First-principles data

Q: What does HSE06 give for a Ge vacancy near the interface of HfO2 on Ge(001) (3.2 Å into the Ge from interface 1, the upper (001) face of Ge against HfO2, at a site bonded to 4 Ge) (remark: one site in one model; one charge is only metastable; includes a wider rearrangement of the stack; an unsure charge correction; this method missed its lab check)?
A: The Et − Ev (+4/+3), Ge is -0.15 eV, the trap depth below the Ge conduction band, +4/+3 transition is 0.82 eV, the +4/+3 trap level above the valence band edge of amorphous HfO2 is 1.70 eV, the (+4/+3) charge transition level below the CBM of amorphous HfO2 is 3.86 eV, the Et − Ev (+3/+2), Ge is -0.02 eV and the trap depth below the Ge conduction band, +3/+2 transition is 0.68 eV.

Task: estimate the HSE06 result for a vacancy of Si next to interstitial H in 4H-SiC in P63mc (in its lowest form at each charge) (remark: not checked against measurements).
Answer: defect relaxation volume for q = 0 4.0 Å^3, dE_f/dε for biaxial strain in the (001) plane, tension positive, q = 0 -87 meV/%, strain sensitivity of the defect formation energy under [100] uniaxial tensile stress, signed minimum over orientations (q = 0) -50 meV/% and strain sensitivity of the defect formation energy under [100] uniaxial tensile stress, signed maximum over orientations (q = 0) -27 meV/%

Task: estimate the RPBE//rev-vdW-DF2 result for CH3O adsorbed on Mo(321) precovered with 2.4 (Cp) per nm² (1.67 nm² cell) (remark: the same calculation in rev-vdW-DF2 missed its lab check on clean surfaces; the layer has a lower arrangement that the search missed).
Answer: formation energy referenced to gas-phase CH4, H2O and H2 0.49 eV

Task: estimate the PBEsol on rescaled r2SCAN geometries result for I trapped at a vacancy of Ir in IrAl in Pm-3m (I next to 8 Al and 6 Ir, including the vacancy's formation, I taken from HI with release of H2, removed Ir referred to the pure element) (remark: not checked against measurements; the real crystal is probably full of vacancies, unlike this ideal one).
Answer: solution energy E_sol excluding zero-point energy 7.40 eV and solution energy with zero-point vibrational energy (ZPVE) evaluated at the r2SCAN level 7.41 eV